Formula	Case	Functional	Cd(central)–Se(leaving) Wiberg index	IAO net charge q(Cd) of the central atom [e]	q_IAO(leaving Se) [e]	Wiberg bond order (WBO) of the new cadmium–bromine bond
intermediate formed during Cd–Se scission of the CdSe model cluster Cd(OH)(H2O)2-SeH by aqueous HBr	3 further explicit waters, etchant at 1 mol/L, its parts already together, a path on which the metal first binds the new group; at this point: with the bond whole and a new group other than water on the metal	ωB97M-V/SMD//B3LYP-D4	0.40	1.39	-0.72	0.27